First-principles data

Q: What does PBEsol give for PtNiAl2 (P21) (+0.8% biaxial strain in the (010) plane)?
A: The strain energy per atom is 1.610 meV atom⁻¹ and the average in-plane normal stress (+ tensile, − compressive) is 2.459 GPa.

Q: What does MACE-MPA-0 (machine-learned potential) give for YAlO$_3$ (R32) (biaxially strained by +2% in the (0001) plane)?
A: The strain energy per atom is 9.466 meV atom⁻¹ and the average in-plane normal stress (+ tensile, − compressive) is 6.361 GPa.

Task: estimate the Tersoff (force field) result for alpha-BeO (+1.6% strain along the [0001] axis, no transverse cell relaxation).
Answer: strain energy per atom 2.900 meV atom⁻¹ and axial stress under uniaxial loading (tensile positive) 7.745 GPa

Task: estimate the PBEsol result for alpha-GeTe (biaxially strained by -1.6% in the (0001) plane).
Answer: strain energy per atom 4.535 meV atom⁻¹ and average in-plane normal stress (+ tensile, − compressive) -1.708 GPa

Task: estimate the MACE-MPA-0+D3(BJ) (machine-learned potential) result for wurtzite InSb (P63mc) (-0.8% biaxial strain in the (0001) plane).
Answer: strain energy per atom 1.285 meV atom⁻¹ and average in-plane normal stress (+ tensile, − compressive) -0.752 GPa

Q: What does PBEsol give for MgLa2ZrO6 (P21/c) (+1.5% uniaxial strain along [100], other dimensions held)?
A: The strain energy per atom is 2.170 meV atom⁻¹ and the axial stress under uniaxial loading (tensile positive) is 3.951 GPa.

Task: estimate the PBE+D3(BJ) result for WS$_2$ (P6$_3$/mmc) (biaxially strained by +0.5% in the (0001) plane).
Answer: strain energy per atom 0.742 meV atom⁻¹ and average in-plane normal stress (+ tensile, − compressive) 1.490 GPa

Task: estimate the PBEsol result for ordered Sn$_{0.25}$Si$_{0.75}$O$_2$ (P2/m) (applied [010]–[100] shear of +1.8%).
Answer: strain energy per atom 1.499 meV atom⁻¹ and shearing stress (τ) 3.001 GPa

Task: estimate the Stillinger-Weber (force field) result for HgZnTe2 (P-4m2) (+1.5% biaxial strain in the (110) plane).
Answer: strain energy per atom 2.376 meV atom⁻¹ and average in-plane normal stress (+ tensile, − compressive) 0.824 GPa

Task: estimate the PET-OMAD-S (machine-learned potential) result for RuCu2Al6 (I4/mmm) (+1.5% biaxial strain in the (001) plane).
Answer: strain energy per atom 3.313 meV atom⁻¹ and average in-plane normal stress (+ tensile, − compressive) 2.194 GPa

Q: What does PET-OMAD-S (machine-learned potential) give for L21 TiFe$_2$Sn (biaxially strained by -1.5% in the (001) plane)?
A: The strain energy per atom is 6.685 meV atom⁻¹ and the average in-plane normal stress (+ tensile, − compressive) is -5.445 GPa.

Q: What does PET-MAD-S 1.6 (machine-learned potential) give for In$_2$Al$_5$As$_7$ (I$\bar{4}$m2) (biaxially strained by -3% in the (110) plane)?
A: The strain energy per atom is 14.10 meV atom⁻¹ and the average in-plane normal stress (+ tensile, − compressive) is -3.163 GPa.

Q: What does PET-OMAD-S (machine-learned potential) give for Sc$_2$O$_2$S (P6$_3$/mmc) (uniaxially strained by +0.5% along [1$\bar{1}$00])?
A: The strain energy per atom is 0.166 meV atom⁻¹ and the axial stress under uniaxial loading (tensile positive) is 0.806 GPa.

Task: estimate the PBE result for BaAg$_2$TiSe$_4$ (I222) ((010) plane strained biaxially by -3%, remaining dimensions unchanged).
Answer: strain energy per atom 12.46 meV atom⁻¹ and average in-plane normal stress (+ tensile, − compressive) -2.522 GPa

Q: What does PET-OMAD-S (machine-learned potential) give for GeSi$_2$N$_4$ (Cc) (biaxially strained by +1% in the (001) plane)?
A: The strain energy per atom is 3.022 meV atom⁻¹ and the average in-plane normal stress (+ tensile, − compressive) is 4.659 GPa.

Q: What does PBEsol give for In$_2$AlAsSb$_2$ (P3m1) (biaxially strained by +3% in the (0001) plane)?
A: The strain energy per atom is 16.58 meV atom⁻¹ and the average in-plane normal stress (+ tensile, − compressive) is 2.761 GPa.

Q: What does MACE-MPA-0 (machine-learned potential) give for Sr$_2$TiMnO$_6$ (Fm$\bar{3}$m) ((001) plane strained biaxially by +2.4%, remaining dimensions unchanged)?
A: The strain energy per atom is 13.50 meV atom⁻¹ and the average in-plane normal stress (+ tensile, − compressive) is 7.192 GPa.

Q: What does PBEsol give for tetragonal perovskite KNbO$_3$ (+2% strain along the [100] axis, no transverse cell relaxation)?
A: The strain energy per atom is 5.242 meV atom⁻¹ and the axial stress under uniaxial loading (tensile positive) is 7.061 GPa.

Task: estimate the MACE-MPA-0 (machine-learned potential) result for ordered NiGe$_{0.5}$Si$_{0.5}$ (P2$_1$/m) ((100) plane strained biaxially by +1.6%, remaining dimensions unchanged).
Answer: strain energy per atom 5.965 meV atom⁻¹ and average in-plane normal stress (+ tensile, − compressive) 4.444 GPa

Task: estimate the rev-vdW-DF2 result for hexagonal BN (uniaxially strained by +1% along [1$\bar{1}$00]).
Answer: strain energy per atom 2.239 meV atom⁻¹ and axial stress under uniaxial loading (tensile positive) 8.242 GPa

Task: estimate the PBE result for ordered KTa$_{0.5}$Nb$_{0.5}$O$_3$ (P4/mmm) (uniaxially strained by +1.2% along [001]).
Answer: strain energy per atom 2.109 meV atom⁻¹ and axial stress under uniaxial loading (tensile positive) 4.207 GPa

Q: What does SevenNet-l3i5 (machine-learned potential) give for Al2PAs (R3m) (-1% biaxial strain in the (0001) plane)?
A: The strain energy per atom is 2.269 meV atom⁻¹ and the average in-plane normal stress (+ tensile, − compressive) is -1.680 GPa.

Q: What does PBE give for ScInN2 (C2/m) (+0.8% uniaxial strain along [001])?
A: The strain energy per atom is 0.569 meV atom⁻¹ and the axial stress under uniaxial loading (tensile positive) is 1.986 GPa.

Q: What does BLYP+D3(BJ) give for ordered K$_{0.5}$Na$_{0.5}$H (P4/mmm) (applied [110]–[001] shear of +4.5%)?
A: The strain energy per atom is 1.580 meV atom⁻¹ and the shearing stress (τ) is 0.663 GPa.

Q: What does MACE-MPA-0 (machine-learned potential) give for ordered Ge$_{0.5}$Si$_{0.5}$O$_2$ (I$\bar{4}$) (uniaxially strained by -3% along [100])?
A: The strain energy per atom is 2.475 meV atom⁻¹ and the axial stress under uniaxial loading (tensile positive) is -1.577 GPa.

Task: estimate the r2SCAN result for Ge4ScBi3Te10 (Pm) (+1.5% biaxial strain in the (001) plane, other dimensions held) (remark: doubtful).
Answer: strain energy per atom 4.110 meV atom⁻¹

Q: What does SevenNet-0 (machine-learned potential) give for Mn3CuZn4 (Im-3m) (-1% biaxial strain in the (111) plane)?
A: The strain energy per atom is 1.355 meV atom⁻¹ and the average in-plane normal stress (+ tensile, − compressive) is -1.533 GPa.

Q: What does PET-OMAD-S (machine-learned potential) give for Tl6VNbO8 (Amm2) (+0.8% biaxial strain in the (001) plane)?
A: The strain energy per atom is 0.398 meV atom⁻¹ and the average in-plane normal stress (+ tensile, − compressive) is 0.401 GPa.

Q: What does PBE+D3(BJ) give for InGaAl2N4 (I-42m) (+6.75% shear strain between [100] and [001])?
A: The strain energy per atom is 22.70 meV atom⁻¹ and the shearing stress (τ) is 9.026 GPa.

Q: What does SCAN give for Li$_2$CoRhO$_4$ (C2/m) (biaxially strained by -0.5% in the (100) plane) (remark: doubtful: it includes the strain energy of another functional's geometry)?
A: The strain energy per atom is -2.149 meV atom⁻¹.

Q: What does PET-OMat-S (machine-learned potential) give for Ba2SnTiO6 (P4/mmm) (+3% biaxial strain in the (001) plane)?
A: The strain energy per atom is 20.36 meV atom⁻¹ and the average in-plane normal stress (+ tensile, − compressive) is 7.403 GPa.

Q: What does PBE give for BaZnOSe (Pm) (biaxially strained by -1.5% in the (001) plane)?
A: The strain energy per atom is 2.049 meV atom⁻¹ and the average in-plane normal stress (+ tensile, − compressive) is -0.958 GPa.